{"compound": "hexagonal Pt2Sn3", "space_group": "P6_3/mmc, #194", "system": "neutral B(i) defect, 30-atom cell, Sn-rich", "method": "SevenNet-0 (machine-learned potential)", "formation enthalpy [eV]": 1.0}
{"compound": "orthorhombic NbWSe4", "space_group": "Pmmn, #59", "system": "neutral Li(i) defect, 24-atom cell, from the pure elements", "method": "r2SCAN+rVV10", "remark": "doubtful: it includes the strain energy of another functional's geometry", "formation enthalpy [eV]": -1.8}
{"compound": "BaSrTi2O6", "space_group": "Cm", "system": "neutral O vacancy (site 2 of 4), 30-atom cell, from the pure elements", "method": "DFT (PBE)", "remark": "doubtful: it includes the strain energy of another functional's geometry", "formation enthalpy [eV]": 5.2}
{"compound": "triclinic ordered GeSb2Se0.5Te3.5", "space_group": "P1, #1", "system": "neutral Se(Ge) defect (site 2 of 2), 28-atom cell, from the pure elements", "method": "r2SCAN+rVV10", "remark": "doubtful", "formation enthalpy [eV]": 0.8}
{"compound": "hexagonal ordered GaTe0.5Se0.5", "space_group": "P6_3mc, #186", "system": "neutral Cu(i) defect, 72-atom cell, from the pure elements", "method": "PET-OMat-S (machine-learned potential)", "remark": "doubtful: it includes the strain energy of another functional's geometry", "formation enthalpy [eV]": 0.8}
{"compound": "monoclinic ordered In0.25Ga0.25Al0.5N", "space_group": "Pm, #6", "system": "neutral Al(Ga) defect, 32-atom cell, from the pure elements", "method": "MACE-MPA-0 (machine-learned potential)", "formation enthalpy [eV]": -1.9}
{"compound": "rhombohedral NaCrSSe", "space_group": "R3m, #160", "system": "neutral V(Na) defect, 28-atom cell, from the pure elements", "method": "DFT (PBE)", "formation enthalpy [eV]": 2.0}
{"compound": "monoclinic GeSi11", "space_group": "Cm, #8", "system": "neutral V(Si) defect (site 9 of 11), 36-atom cell, Ge-rich", "method": "DFT-LDA", "remark": "doubtful: it includes the strain energy of another functional's geometry", "formation enthalpy [eV]": 3.2}
{"compound": "trigonal BaSr2Ti3O9", "space_group": "P-3m1, #164", "system": "neutral V(O) defect (site 2 of 2), 30-atom cell, from the pure elements", "method": "SevenNet-l3i5 (machine-learned potential)", "formation enthalpy [eV]": 4.9}
{"compound": "rhombohedral MgBeZn2S4", "space_group": "R3m, #160", "system": "neutral V(Zn) defect (site 1 of 2), 32-atom cell, from the pure elements", "method": "PBEsol+D3", "remark": "doubtful: it includes the strain energy of another functional's geometry", "formation enthalpy [eV]": 4.3}
{"compound": "rhombohedral Mg2TiGeO6", "space_group": "R3, #146", "system": "neutral Ge(Mg) defect (site 2 of 2), 40-atom cell, from the pure elements", "method": "DFT (PBEsol)", "formation enthalpy [eV]": 4.6}
{"compound": "orthorhombic ordered Ge0.875Si0.125", "space_group": "Pmn2_1, #31", "system": "neutral V(Ge) defect (site 2 of 7), 32-atom cell, Ge-rich", "method": "DFT-LDA", "remark": "doubtful: it includes the strain energy of another functional's geometry", "formation enthalpy [eV]": 2.8}
{"compound": "monoclinic InGa2P3", "space_group": "P2_1, #4", "system": "neutral V(In) defect, 24-atom cell, from the pure elements", "method": "vdW-DF-cx", "remark": "doubtful: it includes the strain energy of another functional's geometry", "formation enthalpy [eV]": 3.6}
{"compound": "trigonal In2Al4N5P", "space_group": "P3m1, #156", "system": "neutral V(In) defect (4-fold site), 36-atom cell, from the pure elements", "method": "DFT-LDA", "remark": "doubtful: it includes the strain energy of another functional's geometry", "formation enthalpy [eV]": 5.4}
{"compound": "tetragonal ordered W0.5Mo0.5GeSi", "space_group": "P4mm, #99", "system": "neutral V(W) defect, 24-atom cell, from the pure elements", "method": "optB88-vdW", "remark": "doubtful: it includes the strain energy of another functional's geometry", "formation enthalpy [eV]": 2.1}
{"compound": "tetragonal zirconia", "system": "neutral V(Zr) defect, 24-atom cell, Zr-rich", "method": "DFT (PBEsol)", "formation enthalpy [eV]": 16.7}
{"compound": "ZrHfO4", "space_group": "P-4m2", "system": "neutral Hf vacancy, 24-atom cell, from the pure elements", "method": "SevenNet-0+D3(BJ) (machine-learned potential)", "formation enthalpy [eV]": 16.3}
{"compound": "rhombohedral BiRuO3", "space_group": "R3c, #161", "system": "neutral Ru(Bi) defect, 30-atom cell, from the pure elements", "method": "PET-OMAD-S (machine-learned potential)", "formation enthalpy [eV]": 2.2}
{"compound": "hexagonal TaMoS4", "space_group": "P-6m2, #187", "system": "neutral V(Ta) defect, 24-atom cell, from the pure elements", "method": "PBE+D3(BJ)", "formation enthalpy [eV]": 5.5}
{"compound": "orthorhombic GeSi5", "space_group": "Imm2, #44", "system": "neutral Si(i) defect, 30-atom cell, Si-rich", "method": "DFT (PBE)", "remark": "doubtful: it includes the strain energy of another functional's geometry", "formation enthalpy [eV]": 4.0}
{"compound": "rhombohedral Au2In3Sn", "space_group": "R3m, #160", "system": "neutral V(Au) defect (next to 7 In and 1 Sn), 24-atom cell, from the pure elements", "method": "DFT (PBEsol)", "formation enthalpy [eV]": 1.2}
{"compound": "monoclinic Zr5Al2C3", "space_group": "C2/m, #12", "system": "neutral V(C) defect (site 1 of 2), 30-atom cell, from the pure elements", "method": "DFT (PBE)", "remark": "doubtful: it includes the strain energy of another functional's geometry", "formation enthalpy [eV]": 2.6}
{"compound": "rhombohedral KPd2O3", "space_group": "R-3m, #166", "system": "neutral V(O) defect, 24-atom cell, from the pure elements", "method": "vdW-DF-C09", "remark": "doubtful: it includes the strain energy of another functional's geometry", "formation enthalpy [eV]": 2.7}
{"compound": "hexagonal LuThAl6", "space_group": "P-6m2, #187", "system": "neutral N(i) defect, 24-atom cell, from the pure elements", "method": "r2SCAN meta-GGA", "formation enthalpy [eV]": -0.9}
{"compound": "rhombohedral Zr2Ti2CN3", "space_group": "R3m, #160", "system": "neutral Zr(Ti) defect (next to 3 C and 3 N), 32-atom cell, from the pure elements", "method": "DFT (PBEsol)", "formation enthalpy [eV]": 0.2}
{"compound": "gray selenium (Se)", "system": "neutral H(i) defect, 27-atom cell, from the pure elements", "method": "DFT-LDA", "remark": "doubtful: it includes the strain energy of another functional's geometry", "formation enthalpy [eV]": 0.5}
{"compound": "matlockite (PbFCl)", "system": "neutral V(Pb) defect, 24-atom cell, from the pure elements", "method": "SevenNet-0 (machine-learned potential)", "formation enthalpy [eV]": 4.6}
{"compound": "Sn3SiGe4", "space_group": "P3m1", "system": "neutral Sn vacancy (site 1 of 3), 32-atom cell, from the pure elements", "method": "DFT (PBE)", "formation enthalpy [eV]": 1.6}
{"compound": "triclinic ordered In0.5Ga0.5Sb", "space_group": "P1, #1", "system": "neutral V(Sb) defect (next to 2 Ga and 2 In), 36-atom cell, from the pure elements", "method": "r2SCAN meta-GGA", "remark": "doubtful", "formation enthalpy [eV]": 2.7}
{"compound": "GaAl2N3", "space_group": "Cmc21", "system": "neutral Ga-on-Al antisite (site 2 of 2), 48-atom cell, from the pure elements", "method": "optB88-vdW", "remark": "doubtful: it includes the strain energy of another functional's geometry", "formation enthalpy [eV]": 2.2}
{"compound": "trigonal TaMoS3Se", "space_group": "P3m1, #156", "system": "neutral V(Mo) defect, 24-atom cell, from the pure elements", "method": "PET-OMAD-S (machine-learned potential)", "remark": "doubtful: it includes the strain energy of another functional's geometry", "formation enthalpy [eV]": 5.6}
{"compound": "trigonal ordered Zr0.5Ti0.5SSe", "space_group": "P-3m1, #164", "system": "neutral V(S) defect, 24-atom cell, from the pure elements", "method": "DFT-LDA", "remark": "doubtful: it includes the strain energy of another functional's geometry", "formation enthalpy [eV]": 3.8}